DFT results

When a sheet of ZrTiS2Se2 (+2% uniaxial strain in its plane, at right angles to a shortest lattice vector, other dimensions held) is calculated with GGA-PBEsol, the work function is 5.50 eV. We ran HSE06@PBE on ordered Hf₀.₅Zr₀.₅GeO₄ in I4̄ and found that its calculated band gap is 5.89 eV. When Zn₆SeTe₅ in Cm is calculated with GGA-PBEsol, the polycrystalline shear wave velocity is 2.083 km s⁻¹ and the Debye temperature from elastic wave velocities is 231.0 K. We ran GGA-PBE on Sc₂In in P6₃/mmc and found that its near-Fermi-level density of states (DOS, window half-width ≈ 0.2 eV) is 1.376 states/eV per atom. When α-manganese selenide is calculated with GGA-PBE (remark: not the ground state), the net magnetic moment μ is 2.32 μB per atom. We ran GGA-PBEsol on Sc2AuGaGe2 in Pmm2 and found that its near-Fermi-level density of states (DOS, window half-width ≈ 0.2 eV) is 0.456 states/eV per atom. We ran MACE-MPA-0 (machine-learned potential) on Cs₄SnPb₃Br₁₂ in Im3̄m and found that its lowest optical phonon frequency at Γ (imaginary shown as negative) is -27.31 cm^-1. We ran SevenNet-0 (machine-learned potential) on Ca₂F₃Cl in R3m and found that its stiffness matrix element C44 is 21.53 GPa, its VRH Poisson's ratio is 0.298, its longitudinal acoustic velocity (polycrystalline average) is 5.346 km s⁻¹, its polycrystalline shear wave velocity is 2.866 km s⁻¹ and its Debye temperature from elastic wave velocities is 368.6 K. We ran PBE0 on ordered ThNBr₀.₅Cl₀.₅ in P2₁/m (under biaxial strain of +1.5% in the (001) plane) and found that its calculated minimum direct energy gap is 4.714 eV. When InGa2As3 in Imm2 is calculated with GGA-PBEsol, the cell parameter a is 4.098 Å, the lattice constant b is 12.29 Å, the unit-cell parameter c is 5.806 Å, the density is 5.439 g/cm3, the nearest-neighbor distance averaged over all atoms is 2.476 Å and the shortest center-to-vertex distance in the Ga coordination polyhedron is 2.449 Å. When ordered CdS₀.₅Se₀.₅ in Cm is calculated with GGA-PBE, the cell volume per atom is 27.5 A^3/atom. When SnMoSSe₃ in P3m1 is calculated with HSE, the calculated band gap is 0.00 eV.